* SnSi2Ge3 in Imm2, (010) surface, 18.2 Å film, hydrogen-capped: AM05 ionization energy 3.98 eV
* HfO8TiZr2 in I-42m, No. 121, neutral point defect O_i, 24-atom cell, from the pure elements: PBE (remark: doubtful: it includes the strain energy of another functional's geometry) E_f 2.25 eV
* ordered AlSb0.4As0.6 in Cm, No. 8: PBEsol V/N 25.3 Å³ per atom
* BiSbSeTe2 in P21/m, No. 11, freestanding sheet, 2 layers: PBE+D3(BJ) theoretical direct band gap 0.508 eV
* LaNdO3 in P3m1, No. 156, (11-20) surface, 3.8 Å film: LDA ionization energy 2.57 eV
* CoCuSn2 in P-3m1, No. 164, (10-10) surface, 3.4 Å film: PBEsol WF 4.54 eV
* ordered Hf0.75Ti0.25N in R-3m, No. 166, point defect S_N (next to 6 Hf), 1 in 16: PET-OMAD-S (machine-learned potential) energy of substitution 3.01 eV
* VTaSe4 in P-6m2, under -0.8% of biaxial strain in the (0001) plane: LDA density of states within about 0.4 eV of the Fermi energy 0.681 states/eV per atom, spin polarization ratio near the Fermi energy -5.99 %, highest spin magnetic moment among all atomic sites 0.500 μ_B